crystal	symmetry	system	method	remark	result
hydroxylated α-cristobalite SiO2(101) (single silanols, 4.9 OH/nm²)	-	O atom (in a molecule with no bond to the surface; bonded to H and C; donating an H bond to O) of intact adsorbed HCOOH, surface coverage 0.61 nm⁻²	r²SCAN on r²SCAN+rVV10 geometries	-	Bader atomic charge q(O) in the electronic ground state -1.22 e; atoms-in-molecules (AIM) charge on O with the core vacancy present and its charge counted -0.71 e; extra electrons in the adsorbate's Bader volumes with the core hole relative to the ground state (overestimate of charge transfer) 0.11
InGaZnO4 (amorphous, clean surface)	-	etch step PF3(g) → F (on 1 In and 1 Zn) + PF2 (on 1 O) (PF3 breaking its P-F bond), simulation box with 1.16 nm² in-plane area	r²SCAN+rVV10	not checked against measurements; one patch of a glass that a learned potential made	E_act (adsorbed reactants → TS) 0.40 eV; E_TS (relative to separated reactants) -0.35 eV; E_a (reverse) 1.17 eV; ΔE‡_overall (maximum of E_j − E_i with state j after state i) 0.40 eV
bare Ru(0001)	-	reaction Hf(NMe2)4 → Hf(NMe2)3* + NMe2* (Hf(NMe2)4 = tetrakis(dimethylamido)hafnium) at a full inhibitor layer of diethyl sulfide (bound by Et2S → C2H5S* + C2H5*; 2.5 per nm²), less one molecule per cell,, 1.57 nm² cell, gas at 10 Pa	transition-state theory on r²SCAN+rVV10	not checked against measurements; the inhibitors move aside, over an unknown barrier; the top may be a constrained point on the way into the layer; with estimated vibrations	log10(ν / s⁻¹) of the reaction out of the adsorbed state at 250 °C 8.6; log10[k(250 °C)/s⁻¹] for the adsorbed precursor state reacting 5.9
dimer-reconstructed Si(100)-(2×1) surface with each dimer atom capped by one H	-	etch step (*Si)2SiF2 + HF(g) + H2O(g) → (*Si)SiF3 + *SiH + H2O(g) (HF breaking the Si-Si back bond, with H2O as the proton's relay; once the site has reacted with 1 HF), periodic surface cell, 1.18 nm² in area	r²SCAN+rVV10	-	lower bound on the imaginary frequency of the transition state 201 1/cm
Al(CH3)3 on CH3/Mo(110) at a precoverage of 7.1 CH3/nm²	-	slab area 1.12 × 10⁻¹⁴ cm² per cell	r²SCAN+rVV10//rev-vdW-DF2	the same calculation in rev-vdW-DF2 missed its lab check on clean surfaces; an adsorbed state may be short-lived; it binds differently on the clean surface	ΔE_ads relative to the clean surface (positive = weaker adsorption) 1.51 eV
SiC	P63mc	PKA on the C sublattice, 4H polytype, PKA on one of the inequivalent sites with 4 Si nearest neighbors, 192-atom supercell at 0 K, recoil toward a bonded neighbor about 3° off that bond axis, 3° from the closest bond direction, 68° from the c axis, impact parameter 0.1 Å with the Si atom 1.9 Å ahead	r²SCAN molecular dynamics	-	greatest distance of the primary recoil atom from its original site for an initial kinetic energy of 11.9 eV 1.02 Å; greatest distance of the primary recoil atom from its original site for an initial kinetic energy of 14.3 eV 1.13 Å; greatest distance of the primary recoil atom from its original site for an initial kinetic energy of 17.2 eV 1.25 Å; greatest distance of the primary recoil atom from its original site for an initial kinetic energy of 20.6 eV 1.35 Å; greatest distance of the primary recoil atom from its original site for an initial kinetic energy of 24.8 eV 1.48 Å; greatest distance of the primary recoil atom from its original site for an initial kinetic energy of 29.7 eV 1.61 Å
substitution step from [WO2(OH)2(H2O)2] + H3PO4 to [WO2(H2PO4)(OH)(H2O)2] + H2O in water	-	ligand, in any protonation state: phosphate	DLPNO-CCSD(T)/CBS//B3LYP-D4 plus ωB97M-V/SMD solvation with no outer waters	not checked against measurements, and ωB97M-V/SMD's mean absolute error on binding constants is 8.1 log units	log K value for the reaction at 25 °C 3.7
gas-phase ion-pair formation e⁻ + TiCl3(OPh) → TiCl2(OPh)⁺ + Cl⁻ + e⁻	-	-	B2GP-PLYP-D3(BJ)//ωB97X-D3(BJ)	not checked against measurements; a ground state's spin is unsure	reaction threshold energy from thermochemistry at 0 K 8.40 eV
bare (-111) surface of monoclinic HfO2	-	surface Hf atom (bonded to 7 O, and to Cl of the adsorbate; 1.5 Å below the adsorbate-free surface's top heavy atom) beside the adsorbed product of the step HfCl3* → HfCl2* + Cl* (earlier: HfCl4 dissociates at its bond to Cl), surface coverage 0.76 nm⁻²	r²SCAN ΔSCF on r²SCAN+rVV10 geometries	its lab check passed, but had no case like this; the product may have lower forms; less sure for a transition metal in a compound	binding energy offset of the hafnium 4f7/2 photoemission peak from the substrate's own peak 0.04 eV; initial-state part of BE(Hf 4f7/2) − BE(substrate Hf 4f7/2) 0.01 eV; final-state contribution to the Hf 4f7/2 core-level shift relative to the substrate peak 0.03 eV
an isolated pair of neutral Ni and Sn atoms	-	lowest electronic state found, relative to the separate atoms	scalar-relativistic MP2	not checked against measurements	energy relative to the separated atoms at R = 1.4 Å 21.61 eV